Within SevenNet-0 (machine-learned potential), Sn2Ge3Se2Te3 (Cm, monoclinic) is found to have a shear modulus (Hill average) of 12.03 GPa, a Young's modulus (Hill average) of 30.66 GPa, a Poisson's ratio (Hill average) of 0.275, a longitudinal speed of sound in a polycrystal of 2.609 km/s, a transverse speed of sound in a polycrystal of 1.454 km/s and an elastic Debye temperature of 156.7 K.